Calculated properties

CdMg3SeS3 (Pmm2) by PET-MAD-S 1.6 (machine-learned potential) => bulk modulus 56 GPa